DFT results

Formula  Symmetry  Case  Theory  Remark  Result
LaCuGe  P63/mmc  -  DFT (r2SCAN)  -  density of states within about 0.2 eV of the Fermi level 0.303 states/eV per atom
hexagonal BiCu2  P6_3/mmc  -  DFT-PBEsol  -  density of states within about 0.2 eV of the Fermi level 0.375 states/eV per atom
Ru2RhNi2Ga5  R-3m  -0.5% uniaxial strain along [0001]  DFT-PBEsol  -  density of states within about 0.2 eV of the Fermi level 0.419 states/eV per atom; energy relative to the unstrained cell 0.283 meV/atom; uniaxial stress, positive in tension -1.214 GPa
hexagonal TeY  P6_3/mmc  -  SCAN  doubtful  density of states within about 0.2 eV of the Fermi level 0.425 states/eV per atom